Computed values

Q: What does DFT (LDA) give for the (100) surface of tetragonal NiZr$_4$Ge (I422, No. 97) (d$_{slab}$ = 6.5 Å)?
A: The work function Φ is 3.33 eV.

Task: estimate the DFT-PBEsol result for the (11$\bar{2}$0) surface of hexagonal InHf$_4$C$_2$As (P$\bar{6}$m2, No. 187) (d$_{slab}$ = 8.3 Å).
Answer: work function Φ 3.65 eV

Task: estimate the DFT-HSE06 result for the (11$\bar{2}$0) surface of rhombohedral V$_2$NbC$_2$ (R$\bar{3}$m, No. 166) (d$_{slab}$ = 10.5 Å).
Answer: work function Φ 3.57 eV

Q: What does DFT (LDA) give for the (110) surface of tetragonal AgPd$_2$Hf (P4/mmm, No. 123) (d$_{slab}$ = 12.0 Å)?
A: The work function Φ is 4.54 eV.

Task: estimate the GAM result for the (110) surface of tetragonal Rh$_4$RuHf$_5$ (P4/mmm, No. 123) (d$_{slab}$ = 9.3 Å).
Answer: work function Φ 3.96 eV

Q: What does BEEF-vdW give for the (11-20) surface of LuAuSi (P-6m2) (4.3 Å film)?
A: The work function Φ is 4.37 eV.

Q: What does HISS give for the (110) surface of tetragonal Mo$_2$TaTi (P4mm, No. 99) (d$_{slab}$ = 6.7 Å)?
A: The work function Φ is 4.78 eV.

Task: estimate the HISS result for the (100) surface of tetragonal CuAg$_2$SbSe$_4$ (I$\bar{4}$2m, No. 121) (d$_{slab}$ = 14.3 Å).
Answer: work function Φ 5.47 eV

Task: estimate the DFT-r2SCAN result for the (10$\bar{1}$1) surface of rhombohedral In$_2$Au$_4$Sb (R$\bar{3}$m, No. 166) (d$_{slab}$ = 15.6 Å).
Answer: work function Φ 4.52 eV

Q: What does WC give for a (10$\bar{1}$1)-oriented film of In$_4$PdPt$_2$ (~7 Å thick, indexed on the ordered crystal's axes)?
A: The work function Φ is 4.27 eV.

Task: estimate the DFT-r2SCAN result for the (001) surface of CoGa2Al6 (Immm) (12.4 Å film) (remark: doubtful: the k-mesh, or the interpolation on it, may be too coarse).
Answer: work function Φ 4.55 eV

Task: estimate the BEEF-vdW result for the (100) surface of tetragonal TlFe$_2$S$_2$ (I4/mmm, No. 139) (d$_{slab}$ = 3.6 Å).
Answer: work function Φ 4.78 eV